{"formula": "bulk SnO2 (P42/mnm) in which Mo substitutes for 6.25 mol% of the Sn (dopant density 1.7×10²¹ cm⁻³)", "case": "non-SOC calculation, ordered array of neutral impurities, host at its undoped r2SCAN lattice constants", "xc": "LAK on r2SCAN geometries", "remark": "not checked against measurements", "calculated mean energy of the second-lowest majority-spin Mo d level in the gap (above the valence band edge) [eV]": 2.11, "calculated bottom of the second-lowest majority-spin Mo d level in the gap (above the valence band edge) [eV]": 2.07, "calculated top of the second-lowest majority-spin Mo d level in the gap (above the valence band edge) [eV]": 2.16, "filling of the second-lowest majority-spin Mo d level in the gap [%]": 100, "share on Mo of the second-lowest majority-spin Mo d level in the gap [%]": 71}
{"formula": "RuF⁺ + CO + 2e⁻ channel in electron ionization of gas-phase RuF(CO)", "xc": "r2SCAN-D4//ωB97X-D3(BJ)", "remark": "not checked against measurements", "thermochemical threshold energy at 0 K [eV]": 10.62}
{"formula": "an isolated pair of neutral S and Ca atoms", "case": "lowest electronic state found, relative to the separate atoms", "xc": "scalar-relativistic MP2", "remark": "not checked against measurements; less sure, as one determinant describes the pair poorly", "interaction energy (1.3 Å apart) [eV]": 23.67}
{"formula": "rhenium atom replacing molybdenum in a free-standing 2H-MoTe2 monolayer", "xc": "HSE", "remark": "a hybrid suits the metal reservoir poorly; a lower bound, as the guest's own compounds aren't counted; not checked against measurements", "formation energy when neutral (Mo-rich, with Re from hcp Re) [eV]": 1.36, "formation energy when neutral (Te-rich, with Re from hcp Re) [eV]": 0.36}
{"formula": "a-CaMgSi2O6", "case": "reaction Si-O + H2O → Si-OH + H-O of one molecule with one Si-O bond, attack at Si with 4 O nearest neighbors, breaking a typical 1.62 Å bond to O, which has 1 Si and 2 Ca neighbors and bond angles of 94° and 108° with that bond", "xc": "rev-vdW-DF2 on r2SCAN+rVV10 geometries", "remark": "barely checked against measurements; a learned potential made the glass; other bonds change too; probably about 0.2 eV too low, to judge by coupled cluster on molecules; the search is unsure in glasses with a metal; the highest of 2 saddles; a higher saddle may lie on the way", "transition-state energy (relative to the free gas and the empty glass) [eV]": 1.24}
{"formula": "gas-phase reaction SiCl3(NH2) → SiCl2(NH2) + Cl", "xc": "ωB97M-V//PBE0-D3(BJ)", "bond dissociation enthalpy at 298 K [kJ/mol]": 471.0, "Gibbs energy of reaction at 298 K and 1 bar [kJ/mol]": 429, "Gibbs energy of reaction at 500 K and 1 bar [kJ/mol]": 401, "Gibbs energy of reaction at 700 K and 1 bar [kJ/mol]": 372}
{"formula": "(2×1) structure of the clean Si0.25Ge0.75(001) surface", "case": "reaction SiH2Cl2(g) → SiHCl2* + H* (dissociative adsorption) at the two atoms of one dimer (bare Si and bare Si), 2.51 nm² surface cell", "xc": "r2SCAN+rVV10", "remark": "one random arrangement of the alloy", "zero-point correction to the activation barrier (from the adsorbed state) [eV]": -0.01, "zero-point correction to the transition-state energy (relative to the separated reactants) [eV]": -0.01, "zero-point correction to the adsorption energy before reaction [eV]": 0.00, "zero-point correction to the reaction energy (from the separated reactants to the product) [eV]": 0.02}
{"formula": "reaction 2 IrSi(s) + Si2Cl6(g) → 1/2 Ir4Si5(s) + 3/2 SiCl4(g)", "xc": "rev-vdW-DF2", "remark": "not checked against measurements", "electronic reaction energy [eV]": -0.34, "reaction free energy with each gas at 1 bar (200 °C) [eV]": -0.56, "reaction free energy with each gas at 1 bar (300 °C) [eV]": -0.59, "reaction free energy with each gas at 1 bar (400 °C) [eV]": -0.63}
{"formula": "isolated system of one neutral aluminum atom and one neutral silver atom", "case": "lowest electronic state identified", "xc": "scalar-relativistic r2SCAN", "energy of the next electron configuration found above the lowest (1.6 Å apart) [eV]": 0.30, "energy of the next electron configuration found above the lowest (1.8 Å apart) [eV]": 0.54, "energy of the next electron configuration found above the lowest (2 Å apart) [eV]": 0.72, "energy of the next electron configuration found above the lowest (2.2 Å apart) [eV]": 0.86}
{"formula": "4H-carborundum", "case": "Zn on the C site (Zn_C), polytype 4H, h-type C site, defect charge -1, unpaired electrons: 1, carrier scattering omitted, 1E20 defects/cm3, temperature 300 K, relaxation-time approx.", "xc": "HSE06 (partly with r2SCAN force constants) + T-matrix and Boltzmann transport", "remark": "the same calculation in r2SCAN missed its lab check on dopants that give free carriers; the defect's scattering is probably a little low; leaves out scattering by the defect's spin or reorientation; rough, as its electronic state depends on the k-points", "phonon frequency (below which 50% of the heat is carried) [THz]": 3.6, "phonon mean free path (below which 50% of the heat is carried) [nm]": 120}
{"formula": "fcc Cu(110) under a thin melt-quenched TaN layer", "case": "layer of 44 atoms per nm², mean of 2 samples, 108 Å² surface cell", "xc": "r²SCAN", "remark": "a learned potential made the layer", "mean Cu-N bond length between added atoms and the substrate [Å]": 2.17, "mean Cu-Ta bond length between added atoms and the substrate [Å]": 2.87}
{"formula": "oxidation by aqueous H2O2 of the Ge–H bond in SiGe modeled as a Ge(GeH3)2(SiH3)–H cluster", "case": "microsolvated by 3 additional waters, 1 mol/L etchant, concerted oxidation", "xc": "ωB97M-V/C-PCM//B3LYP-D4", "remark": "this method missed its lab check; probably too high, as this functional overestimates saddles with a long O-O bond", "Gibbs energy of the transition state relative to the separated reactants (Ge-O forms, H-O forms, Ge-H breaks, O-O breaks and 4 H transfers, 25 °C) [kJ/mol]": 168.4}